{"compound": "NF3 adsorbed on 4H-SiC(0001), with one H on each top Si atom", "system": "coverage 1.02 per nm², intact", "method": "ωB97M-V//r²SCAN+rVV10", "remark": "not checked against measurements", "E_ads (negative for stable adsorption) [eV]": -0.14}
{"compound": "CH2CHCHCCH2 adsorbed on Si-terminated PtSi(011) (axes b < a < c)", "method": "optB88-vdW//rev-vdW-DF2", "remark": "the same calculation in rev-vdW-DF2 missed its lab check", "adsorption energy (negative values indicate binding) [eV]": -2.93, "energy of formation from CH4(g) and H2(g) [eV]": 4.17}
{"compound": "CH3OH adsorbed on the Al/Ir-terminated IrAl(110) surface", "method": "rev-vdW-DF2", "remark": "this method missed its lab check", "adsorption energy (negative values indicate binding) [eV]": -0.78, "formation energy taking CH4(g), H2O(g) and H2(g) as reference states [eV]": 0.39}
{"compound": "Te(tBu)2 adsorbed on hydroxylated α-Al2O3(0001), with 15.3 bridging OH per nm²", "system": "coverage 0.73 per nm², intact", "method": "r²SCAN+rVV10", "remark": "not checked against measurements", "E_ads (negative for stable adsorption) [eV]": -0.84}
{"compound": "RuCp2 adsorbed on chlorinated monoclinic HfO2(-111), with 2.3 terminal Cl and 6.9 bridging Cl per nm²", "system": "coverage 0.76 per nm², intact", "method": "ωB97M-V//r²SCAN+rVV10", "remark": "not checked against measurements", "E_ads (negative for stable adsorption) [eV]": -0.57}
{"compound": "hexafluorobutadiene adsorbed on a free monolayer of h-BN", "system": "coverage 0.74 per nm², intact", "method": "r²SCAN+rVV10", "remark": "not checked against measurements", "E_ads (negative for stable adsorption) [eV]": -0.48}
{"compound": "SiH2(NEt2)2 adsorbed on TiN(111), with a full layer of O in the places of the next N", "system": "coverage 0.68 per nm², intact", "method": "vdW-DF2", "remark": "not checked against measurements; an idealized termination; at best metastable, as a reacted form is lower in r2SCAN+rVV10; a bond of the surface opens", "E_ads (negative for stable adsorption) [eV]": -1.72}
{"compound": "Hacac adsorbed on Si-terminated CoSi2(111)", "system": "Hacac: acetylacetone (enol)", "method": "RPBE//rev-vdW-DF2", "remark": "the same calculation in rev-vdW-DF2 missed its lab check", "adsorption energy (negative values indicate binding) [eV]": 0.54, "formation energy taking CH4(g), H2O(g) and H2(g) as reference states [eV]": 6.65}
{"compound": "clean anatase TiO2(101) with adsorbed HCl", "system": "coverage 0.86 per nm², intact", "method": "r²SCAN+rVV10", "remark": "not checked against measurements", "E_ads (negative for stable adsorption) [eV]": -0.59}
{"compound": "Ti(CH3CH(CH3)O)4 adsorbed on Al-terminated γ-TiAl(110)", "method": "optB88-vdW//rev-vdW-DF2", "remark": "the same calculation in rev-vdW-DF2 missed its lab check", "adsorption energy (negative values indicate binding) [eV]": -3.56, "energy of formation from Ti(s), CH4(g), H2O(g) and H2(g) [eV]": 0.23}
{"compound": "HNEt2 adsorbed on bare NiAl(110)", "system": "coverage 1.08 per nm², intact", "method": "rev-vdW-DF2", "remark": "the same calculation in r2SCAN+rVV10 missed its lab check", "E_ads (negative for stable adsorption) [eV]": -1.13}
{"compound": "BMe3 adsorbed on bare W(110)", "system": "coverage 0.88 per nm², intact", "method": "vdW-DF2", "remark": "the same calculation in r2SCAN+rVV10 missed its lab check", "E_ads (negative for stable adsorption) [eV]": -0.07}